First-principles data

| formula | symmetry | system | method | remark | result | measured |
|---|---|---|---|---|---|---|
| HfZrS2Se2 | Cm, no. 8 | nanosheet, 3 monolayers | r2SCAN+D3(BJ) | doubtful | E_vac − E_CBM 5.12 eV | - |
| PbI2 | P3m1, no. 156 | - | HSE06 | doubtful: it includes the strain energy of another functional's geometry | formation energy -0.81 eV atom⁻¹ | PbI2 (P-3m1): formation enthalpy = -175.48 kJ/mol (298 K) |
| Bi2O2Te | I4/mmm, no. 139 | cobalt replacing bismuth, site fraction 1/10 | PBEsol | - | density of states N(E) averaged over approximately E_F ± 0.4 eV 0.270 states/eV per atom; spin polarization ratio near the Fermi energy -23.87 %; total spin magnetic moment of the cell 3.126 μB; maximum local spin moment 2.419 μB | - |
| CoCu2Al | C2/m, no. 12 | (010) surface plane, 6.7-Å-thick slab | r2SCAN+rVV10 | - | density of states N(E) averaged over approximately E_F ± 0.2 eV 0.453 states/eV per atom; spin polarization ratio near the Fermi energy -13.32 %; maximum local spin moment 1.767 μB | - |